DFT results

Crystal; Space group; Case; Functional; Remark; Result; experiment
DyBrF2; R-3m; -; HSE06+D3; 4f levels left out; theoretical band gap 6.34 eV; -
Ba5Ag2Bi; I4/mcm; -; DFT (r2SCAN); -; "density 5.59 g/cm³; energy above competing phases 24 meV/atom; cohesive energy 2.77 eV/atom; states at Fermi level 0.54 per eV per atom"; -
Lu5Ni2Sn; I4/mcm; no spin; DFT (r2SCAN); -; "density 10.21 g/cm³; cohesive energy 4.75 eV/atom; states at Fermi level 0.767 per eV per atom"; -
dititanium carbide (Ti2C); Fd-3m; -; r2SCAN, from the Fermi surface; -; mean plasma frequency 2.64 eV; -
strontium dialuminate (SrAl4O7); C2/c; -; the Bethe-Salpeter equation (on r2SCAN's bands, from G0W0's gap); -; theoretical photon energy of the first bright exciton (counted from G0W0's gap) 6.27 eV; -
spinel Lu2MgS4; -; -; a calculation of effective masses (r2SCAN on HSE06's structure, without spin-orbit coupling); -; "density-of-states mass of the electrons 0.45 mₑ; density-of-states mass of the holes 2.58 mₑ; mean hole mass 1.12 mₑ; electrons' least distance to the next band, among the states near their edge 0.41 eV; electron mass in the lightest direction 0.47 mₑ; electron mass in the heaviest direction 0.47 mₑ"; -
mullite-type Bi2Al4O9; -; -; hybrid DFT (HSE06); -; theoretical least direct gap 4.10 eV; -
HgGa4As4Se; Imm2; temperature: 300; r2SCAN+rVV10; -; lattice thermal conductivity along c at 300 K by the Boltzmann equation in r2SCAN 4.55 W/(m K); -
Cu2HgSiSeS3; Cm; -; HSEsol; -; volume 19.6 Å³ per atom; -
Ce6HoO12; R-3; -; DFT (r2SCAN); "4f moments left out; the magnetic order is undecided"; "largest atomic moment 0.48 μB; magnetisation 0.12 T; lead of parallel spins over the best other order 4 meV per magnetic atom"; -
NiTi2O5; Cmcm; -; r2SCAN+U; -; "free path beyond which half of the heat is carried at 300 K by the Boltzmann equation in r2SCAN+U 56.8 nm; share of the heat-carrying phonons' scattering that is by four-phonon collisions at 300 K by the Boltzmann equation in r2SCAN+U 7.2 %"; -
WTeSe; C2/m; -; rev-vdW-DF2; -; volume 23.8 Å³ per atom; -
FeCo3; Pm-3m; -; r2SCAN, Reuss's bound at 300 K; -; Reuss bulk modulus at 300 K by r2SCAN 193.0 GPa; -
K2Cu3Ge5O14; P-1; -; r2SCAN+U; -; lowest optical vibration 68 cm⁻¹; -
cobalt antimony sulfide (CoSbS); P2_13; -; r2SCAN+rVV10; -; "density 7.21 g/cm³; energy above competing phases 17 meV/atom; cohesive energy 4.01 eV/atom"; density 7.08 g/cm³ (ullmannite type, 298 K, high-pressure modification, X-ray density)
BiSb3Te6; R3m; -; AMSET without the carriers' screening of phonons (r2SCAN's bands fitted to HSE06's, with spin-orbit coupling); -; rate at which polar phonons scatter holes in the pure crystal at 900 K 115.1 per ps; -